Compound & Symmetry & System & Method & Remark & Energy of formation [eV] \\
\hline
ScFe8Al3 & P3m1 & neutral Al vacancy (next to 4 Al and 12 Fe), 36-atom cell, from the pure elements & DFT-PBEsol & - & 3.12 \\
Ga5AlP6 & Pmm2, no. 25 & neutral V_P (site 3 of 4), 24-atom supercell, referenced to the pure elements & r²SCAN+D3(BJ)-ATM & - & 3.92 \\
La2Pt3Al4Sn & P-4m2, no. 115 & neutral Al_Pt (4-fold site), 30-atom supercell, referenced to the pure elements & DFT-PBEsol & - & 1.14 \\
Sc5O2 & P-1 & neutral O vacancy, 28-atom cell, Sc-rich & DFT-r2SCAN & - & -0.07 \\
MgZn7O8 & C2/m & neutral O vacancy (site 2 of 4), 48-atom cell, from the pure elements & DFT-HSE06 & - & 4.71 \\
Zr2PtGa3 & P63/mmc & neutral Ga vacancy, 36-atom cell, from the pure elements & DFT-r2SCAN & - & 2.12 \\
Hf4GaN2 & P21/m, no. 11 & neutral V_Ga, 28-atom supercell, referenced to the pure elements & DFT-r2SCAN & - & 1.93 \\
Pt2Pd4GeSi2 & P1, no. 1 & neutral Pd_Pt (3-fold site), 27-atom supercell, referenced to the pure elements & DFT-HSE06 & doubtful: it includes the strain energy of another functional's geometry & -0.18 \\
SrIrSi & P4/nmm, no. 129 & neutral Si_Ir, 24-atom supercell, referenced to the pure elements & DFT-PBEsol & - & 2.11 \\
hcp hafnium metal & P63/mmc, no. 194 & neutral N_i, 36-atom supercell, referenced to the pure elements & DFT-PBEsol & - & -4.34 \\
Cu3Zn & C2/m, no. 12 & neutral V_Cu (site 3 of 3), supercell size: 32 atoms, chemical potential limit: Zn-rich & DFT-PBEsol & - & 0.93 \\
Zr2Pt3Se10 & P-3m1, no. 164 & neutral V_Pt (site 2 of 2), 45-atom supercell, referenced to the pure elements & DFT-r2SCAN & doubtful: it includes the strain energy of another functional's geometry & 3.63 \\
MgCd2Te3 & P3m1, no. 156 & neutral Li_i, 36-atom supercell, referenced to the pure elements & PET-OMat-S (machine-learned potential) & - & -0.47 \\
ordered Mg0.25Cd0.75Se0.25Te0.75 & P3m1, no. 156 & neutral V_Cd (next to 1 Se and 3 Te), 32-atom supercell, referenced to the pure elements & DFT (LDA) & doubtful: the cell isn't fully relaxed & 2.44 \\
GdPdIn & P31m, no. 157 & neutral V_Pd (9-fold site), 27-atom supercell, referenced to the pure elements & DFT-HSE06 & doubtful: it includes the strain energy of another functional's geometry & 2.33 \\
Mn3Ir & Pm-3m, no. 221 & neutral C_i, supercell size: 32 atoms, chemical potential limit: Mn-rich & MACE-MPA-0 (machine-learned potential) & - & 0.23 \\
Mg3LaAl8 & P3, no. 143 & neutral Mg_Al (site 1 of 4), 36-atom supercell, referenced to the pure elements & r²SCAN+SOC & - & 0.26 \\
ordered Mg0.5Cd0.5S0.75Se0.25 & Cm, no. 8 & neutral Mg_i, 32-atom supercell, referenced to the pure elements & AM05 & doubtful: it includes the strain energy of another functional's geometry & 1.26 \\
dipotassium polonide & Fm-3m, no. 225 & neutral V_K, supercell size: 24 atoms, chemical potential limit: Po-rich & DFT-r2SCAN & - & 1.21 \\
Ba4ScNb3O12 & Im-3m, no. 229 & neutral V_O (next to 1 Nb and 1 Sc), 40-atom supercell, referenced to the pure elements & DFT-r2SCAN & - & 6.77 \\
NbW & P4/nmm, no. 129 & neutral V_Nb, supercell size: 32 atoms, chemical potential limit: W-rich & MACE-MPA-0 (machine-learned potential) & - & 3.53 \\
MgY4Te5 & I4/m, no. 87 & neutral Y_i, 30-atom supercell, referenced to the pure elements & MACE-MPA-0 (machine-learned potential) & - & 1.80 \\
V2MoCo & Fm-3m & neutral Co vacancy, 32-atom cell, from the pure elements & DFT-PBEsol & - & 3.01 \\
ordered Ga2.5Al0.5N2As & Cm, no. 8 & neutral V_As (next to 2 Al and 2 Ga), 36-atom supercell, referenced to the pure elements & optB88-vdW & doubtful: it includes the strain energy of another functional's geometry & -0.54 \\
CaPtCuGa2 & I-4m2 & neutral Ga-on-Cu antisite, 25-atom cell, from the pure elements & DFT-PBEsol & - & -0.26 \\
VCo8 & I4/mmm, no. 139 & neutral v_Co (next to 11 Co and 1 V), supercell size: 27 atoms, chemical potential limit: V-rich & DFT-PBEsol & doubtful & 2.08 \\
NbAgIn2 & P4/mmm & neutral Nb interstitial, 32-atom cell, from the pure elements & DFT-HSE06 & doubtful: it includes the strain energy of another functional's geometry & 4.70 \\
Mg3Zn3S4Se2 & Cm & neutral Mg-on-Se antisite (next to 1 Mg and 3 Zn), 36-atom cell, from the pure elements & DFT-r2SCAN & - & 4.63 \\
In5GaAs2Sb4 & P1, no. 1 & neutral As_Sb (site 4 of 4), 36-atom supercell, referenced to the pure elements & PET-MAD-S 1.6 (machine-learned potential) & - & -0.18 \\
Pd5Al6 & C2/m, no. 12 & neutral Pd_Al (13-fold site), supercell size: 33 atoms, chemical potential limit: Al-rich & DFT-PBEsol & - & 2.46 \\
Sn3Ge12Si & Pm & neutral Ge vacancy (site 3 of 12), 32-atom cell, from the pure elements & DFT-PBEsol & - & 1.37 \\
Bi3O4Br & P4/mmm, no. 123 & neutral V_Br, 32-atom supercell, referenced to the pure elements & vdW-DF2 & doubtful: it includes the strain energy of another functional's geometry & 2.98 \\